indium gallium arsenide InGaAs2 (space group P3m1)
functional: HSE06
calculated band gap E_g: 0.37 eV
experiment: Ga0.5In0.5As (alloy, F-43m): band gap = 0.75 eV